When AgAl$_3$In$_2$Se$_8$ (P-4) is calculated with PET-OMAD-S+D3(BJ) (machine-learned potential), the shear modulus (Hill average) is 19.62 GPa, the Young's modulus (Hill average) is 50.48 GPa, the highest zone-centre vibration of the computed cell is 398.1 cm⁻¹, the energy of mixing from AgIn5Se8 and AgAl5Se8 in the P-42m structure is -0.081 meV/atom, the Poisson's ratio (Hill average) is 0.287 and the longitudinal speed of sound in a polycrystal is 3.580 km/s.